DFT results

formula; symmetry; case; method; remark; E_vac − E_CBM [eV]; measured
Rb2NaRhBr6; -; (10-10) film, about 13 Å thick (on the ordered crystal's own axes), with Cs for the outermost Rb; MGGAC; -; 3.3; -
In1 Se2; -; neutral selenium monovacancy (V_Se) (next to 3 In) in a sheet, cell size N_atoms = 24; MS0; doubtful; 6.1; -
AmI2; P21/c; (001) surface, 15.2 Å film; r²SCAN; -; 2.6; -
ordered GaTe₀.₅S₀.₅; -; 2D form; DFT-LDA; -; 4.5; -
potassium hexafluoroiridate(V); R3̄m, #166; (112̄0) surface, 7.6 Å thick film; r²SCAN; -; 7.0; -
LiBiF4; I41/a; (101) surface, 14.3 Å film; r2SCAN+D4; -; 1.5; -
MgPb3S3Se; Cm; (010) surface, 4.1 Å film; r²SCAN; -; 2.7; -
InAlTe3; Cc; (010) surface, 19.3 Å film; TASK; -; 3.8; -
Mo1 S10 Ta2 W2; Cm, #8; 2D form, 1L nanosheet; optB88-vdW; -; 5.7; -
ordered Sn₀.₂₅Ge₀.₇₅Se₀.₇₅Te₀.₂₅; R3m, #160; (112̄0) surface, 8.1 Å thick film; r²SCAN; -; 4.0; -
In2VO5; Cmcm; (001) surface, 10.3 Å film; HSE; -; 4.2; -
Ir1 K1 S2; R3m, #160; (112̄0) surface, 16.6 Å thick film; HSE; -; 2.5; -
NaTaN2; I-42d; (110) surface, 7.5 Å film; TASK; -; 1.2; -
zinc-blende cadmium(II) selenide; -; (110) surface, 4.3 Å thick film; DFT-LDA; -; 3.9; CdSe (P63mc): electron affinity 4.95 eV (approximate value)
Se6 Te1 Ti2; C2/m, #12; 2D form, 1L nanosheet; r2SCAN+D3(BJ)+SOC; -; 5.2; -
Bi1 Ca1 Na3 Sb2 Sr2; Amm2, #38; (010) surface, 20.9 Å thick film; AM05; -; 1.4; -
Au1 Li1 S2; C2/m, #12; (100) surface, 13.4 Å thick film; GGA-PBEsol; -; 5.5; -
KCN; Pmmn; (001) surface, 21.1 Å film; r²SCAN; -; 1.7; -
Ba1 Ca1 Pb1; P4/nmm, #129; (101) surface, 4.4 Å thick film; TASK; -; 0.8; -
K1 Na1 Se2 Zn1; -; (001)-oriented film, thickness ≈ 8 Å, indices referred to the ordered cell; DFT-LDA; -; 3.1; -
barium copper sulfide fluoride; -; (100)-oriented film, ≈8 Å thick, F → H substitution at the outermost F sites; r²SCAN; -; 1.8; -
CaNi2O5; Pmmn; (100) surface, 5.4 Å film; GGA-PBEsol; -; 4.3; -
LiC2HO2; P-1; (010) surface, 4.7 Å film; HSE06@PBE; -; 2.9; -
In1 S4 Sb1; P2/m, #10; 2D form, 2-layer; DFT-LDA; -; 6.2; -
Cl3 Cs1 Ga1; P1̄, #2; (010) surface, 19.9 Å thick film; r2SCAN-L; -; 1.8; -
ordered Ga₀.₈Al₀.₂P; R3m, #160; (112̄0) surface, 3.8 Å thick film; GGA-PBEsol; -; 3.8; -
Se6 Sn2 Zr1; -; 2D form; GGA-PBEsol; -; 5.8; -
ordered MoSSe₀.₅Te₀.₅; Cm, #8; 2D form, 1L nanosheet; rMGGAC; doubtful; 4.4; -
ZrReS4; -; Ta substituting for Re in a sheet, 1 in 6; r²SCAN; -; 5.8; -
Ca1 F4 Mg1; -; (001)-oriented film, slab thickness of about 8 Å, indexed in the ordered cell, F atoms nearest the surface replaced with Cl; r²SCAN; -; 1.9; -
diindium pentatelluride(II); C2/c, #15; 2D form, 2-layer; rVV10; -; 4.3; -
Mn1 N3 Zn2; Cmc2₁, #36; (100) surface, 4.7 Å thick film; HSE; "not the ground state; doubtful: this k-mesh is coarse for a metal"; 3.9; -